Computed values

[GGA-PBEsol] U3P2S (space group P-3m1): average current spin polarisation with electron–phonon scattering alone = -80 %, maximum spin polarization of the phonon-limited current over all directions = 81 %, magnitude of the mean phonon-limited current spin polarization = 80 %, phonon-limited electrical resistivity at 300 K in the lowest-resistivity direction = 13.27 μΩ-cm
[GGA-PBEsol] MgCoNi (space group Amm2, No. 38): average current spin polarisation with electron–phonon scattering alone = 71 %, maximum spin polarization of the phonon-limited current over all directions = 76 %, magnitude of the mean phonon-limited current spin polarization = 71 %, phonon-limited electrical resistivity at 300 K in the lowest-resistivity direction = 11.70 μΩ-cm
[GGA-PBEsol] Mg3MnNi8 (space group R3m): average current spin polarisation with electron–phonon scattering alone = 56 %, maximum spin polarization of the phonon-limited current over all directions = 57 %, magnitude of the mean phonon-limited current spin polarization = 56 %, phonon-limited electrical resistivity at 300 K in the lowest-resistivity direction = 18.96 μΩ-cm
[GGA-PBEsol] antiperovskite Co3ZnN: average current spin polarisation with electron–phonon scattering alone = -43 %, maximum spin polarization of the phonon-limited current over all directions = 43 %, magnitude of the mean phonon-limited current spin polarization = 43 %, phonon-limited electrical resistivity at 300 K in the lowest-resistivity direction = 38.03 μΩ-cm
[GGA-PBEsol] MnCo7 (space group Fm-3m, No. 225): average current spin polarisation with electron–phonon scattering alone = 37 %, maximum spin polarization of the phonon-limited current over all directions = 37 %, magnitude of the mean phonon-limited current spin polarization = 37 %, phonon-limited electrical resistivity at 300 K in the lowest-resistivity direction = 22.88 μΩ-cm
[GGA-PBEsol] Mn5Ga2Si (space group I4/mmm, No. 139): average current spin polarisation with electron–phonon scattering alone = 37 %, maximum spin polarization of the phonon-limited current over all directions = 72 %, magnitude of the mean phonon-limited current spin polarization = 37 %, phonon-limited electrical resistivity at 300 K in the lowest-resistivity direction = 22.83 μΩ-cm
[GGA-PBEsol] Sr2Ni10H (space group Cmmm, No. 65): average current spin polarisation with electron–phonon scattering alone = 19 %, maximum spin polarization of the phonon-limited current over all directions = 21 %, magnitude of the mean phonon-limited current spin polarization = 19 %, phonon-limited electrical resistivity at 300 K in the lowest-resistivity direction = 37.00 μΩ-cm
[GGA-PBEsol] Fe14CoSi (space group Cmmm, No. 65): average current spin polarisation with electron–phonon scattering alone = 43 %, maximum spin polarization of the phonon-limited current over all directions = 50 %, magnitude of the mean phonon-limited current spin polarization = 43 %, phonon-limited electrical resistivity at 300 K in the lowest-resistivity direction = 18.77 μΩ-cm